HfS3 in P21/m, +1.5% uniaxial strain along [100] / HSE06+D3 / V/N: 21 Å³/atom